| Formula | Symmetry | Functional | Result | experiment |
|---|---|---|---|---|
| Li4TeO4 | Cm, No. 8 | r2SCAN | density ρ 3.08 g/cm3; cohesive energy (E_coh) 3.88 eV atom⁻¹ | - |
| cubic Laves phase ScFe2 | - | r2SCAN | density ρ 5.97 g/cm3; E_compound − E_competing phases -76 meV per atom; cohesive energy (E_coh) 4.62 eV atom⁻¹; density of states at the Fermi level 0.63 per eV per atom | - |
| Au3Ti4N3 | R-3m, No. 166 | r2SCAN | density ρ 10.81 g/cm3; E_compound − E_competing phases 22 meV per atom; cohesive energy (E_coh) 5.63 eV atom⁻¹; density of states at the Fermi level 0.42 per eV per atom | - |
| potassium hexafluoromolybdate(III) (K3MoF6) | Fm-3m, No. 225 | r2SCAN | density ρ 2.98 g/cm3; cohesive energy (E_coh) 4.21 eV atom⁻¹ | density = 3.23 g/cm³ ((NH4)3FeF6 type) |
| KLa2VO5 | I4/mcm | PBE | density ρ 5.29 g/cm3; E_compound − E_competing phases 149 meV per atom; cohesive energy (E_coh) 6.07 eV atom⁻¹ | - |
| AlB2-type chromium diboride | - | r2SCAN | density ρ 5.21 g/cm3; E_compound − E_competing phases -12 meV per atom; cohesive energy (E_coh) 5.64 eV atom⁻¹; density of states at the Fermi level 0.37 per eV per atom | density = 5.1 g/cm³ |
| KBiZrS4 | Pmma | r²SCAN+rVV10 | density ρ 3.88 g/cm3; E_compound − E_competing phases 7 meV per atom; cohesive energy (E_coh) 4.41 eV atom⁻¹ | - |
| Bi5Cu4S10 | C2/m, No. 12 | PBE | density ρ 6.30 g/cm3; E_compound − E_competing phases 6 meV per atom; cohesive energy (E_coh) 3.31 eV atom⁻¹; density of states at the Fermi level 0.41 per eV per atom | density = 6.39 g/cm³ (single crystal, X-ray density, X-ray diffraction) |
| DyNi4B4 | R-3m, No. 166 | PBE | density ρ 8.14 g/cm3; E_compound − E_competing phases 27 meV per atom; density of states at the Fermi level 0.32 per eV per atom | - |
| Cu2ScAlS4 | I-4, No. 82 | r2SCAN | density ρ 3.47 g/cm3; cohesive energy (E_coh) 4.55 eV atom⁻¹ | - |
| GdRhSi | Pnma | r2SCAN | density ρ 8.77 g/cm3; cohesive energy (E_coh) 5.74 eV atom⁻¹; density of states at the Fermi level 0.45 per eV per atom | - |
| BaAuRuO5 | Cmcm, No. 63 | r2SCAN | density ρ 7.52 g/cm3; E_compound − E_competing phases -11 meV per atom; cohesive energy (E_coh) 4.73 eV atom⁻¹ | - |